Calculated properties

Y substituting for Hf in tetragonal HfCuGe₂ (#129) (1 out of 8) was studied in DFT-HSE06, where its energy of substitution equals 0.0 eV.
In substituting for Ga in SrCaPdGa (C2) (1 in 7) was studied in r2SCAN+SOC (remark: doubtful: it includes the strain energy of another functional's geometry), where its energy of substitution equals 0.1 eV.